DFT results

## the gas-phase ion-pair formation e⁻ + TaCl(NH2) → Ta(NH2)⁺ + Cl⁻ + e⁻
CCSD(T)//ωB97X-D3(BJ) results
remark: not checked against measurements; a ground state's spin is unsure
0 K thermochemical threshold energy: 8.42 eV

## gas-phase dissociative ionization e⁻ + GeCl2(OMe) → GeCl(OMe) + Cl⁺ + 2 e⁻
r2SCAN-D4//ωB97X-D3(BJ) results
remark: not checked against measurements
0 K thermochemical threshold energy: 15.07 eV

## gas-phase electron–CH4 collision process yielding the CH3⁺ fragment ion, a neutral H atom and 2 free electrons
PBE0-D3(BJ)//ωB97X-D3(BJ) results
0 K thermochemical threshold energy: 14.32 eV

## formation of the C2H4⁺/Fe(CO)3⁻ ion pair in electron collisions with free Fe(C2H4)(CO)3 molecules
ωB97M-V//ωB97X-D3(BJ) results
remark: not checked against measurements; a ground state's spin is unsure
0 K thermochemical threshold energy: 10.00 eV

## dissociative electron ionisation of an isolated MoF2(NH2) molecule into MoF2⁺, neutral NH2 and 2 outgoing electrons
ωB97M-V//ωB97X-D3(BJ) results
remark: not checked against measurements
0 K thermochemical threshold energy: 12.42 eV

## the gas-phase dissociative electron attachment e⁻ + ZnMe2(thf) → ZnMe(thf) + CH3⁻, thf: tetrahydrofuran
B2GP-PLYP-D3(BJ)//ωB97X-D3(BJ) results
remark: not checked against measurements
0 K thermochemical threshold energy: 3.18 eV

## CO⁺ + Ir + 2e⁻ fragmentation channel of gas-phase Ir(CO) under electron ionization
PBE0-D3(BJ)//ωB97X-D3(BJ) results
remark: not checked against measurements
0 K thermochemical threshold energy: 16.80 eV

## electron-impact fragmentation of RhHCl gas into the cation RhH⁺ and the atomic anion Cl⁻
CCSD(T)//ωB97X-D3(BJ) results
remark: not checked against measurements
0 K thermochemical threshold energy: 8.05 eV

## gas-phase dissociative ionization e⁻ + Ag(dmae) → Ag⁺ + dmae + 2 e⁻, dmae: 2-dimethylaminoethoxo
r2SCAN-D4//ωB97X-D3(BJ) results
remark: not checked against measurements
0 K thermochemical threshold energy: 9.69 eV

## dissociation of an isolated Ga(O)H molecule into GaH and O⁻ upon capture of a free electron
CCSD(T)//ωB97X-D3(BJ) results
remark: not checked against measurements
0 K thermochemical threshold energy: 3.02 eV

## gas-phase dissociative electron attachment e⁻ + OsMe2 → OsMe + CH3⁻
B2GP-PLYP-D3(BJ)//ωB97X-D3(BJ) results
remark: not checked against measurements
0 K thermochemical threshold energy: 2.75 eV

## the gas-phase dissociative ionization e⁻ + GaHFCl → GaHCl⁺ + F + 2 e⁻
ωB97M-V//ωB97X-D3(BJ) results
remark: not checked against measurements
0 K thermochemical threshold energy: 12.91 eV

## process GeCl2(NH3)(g) + e⁻ → GeCl(NH3)(g) + Cl⁺(g) + 2e⁻
ωB97M-V//ωB97X-D3(BJ) results
remark: not checked against measurements
0 K thermochemical threshold energy: 17.17 eV

## gas-phase ion-pair formation e⁻ + MoCpH(CO) → MoH(CO)⁺ + Cp⁻ + e⁻
B2GP-PLYP-D3(BJ)//ωB97X-D3(BJ) results
remark: not checked against measurements
0 K thermochemical threshold energy: 9.62 eV

## process e⁻ + AlCl2(NiPr2) → AlCl2 + NiPr2⁻ (dissociative attachment, gas phase)
PBE0-D3(BJ)//ωB97X-D3(BJ) results
remark: not checked against measurements
0 K thermochemical threshold energy: 3.09 eV

## gas-phase dissociative electron attachment e⁻ + AlH2Me → AlHMe⁻ + H
B2GP-PLYP-D3(BJ)//ωB97X-D3(BJ) results
remark: not checked against measurements
0 K thermochemical threshold energy: 2.71 eV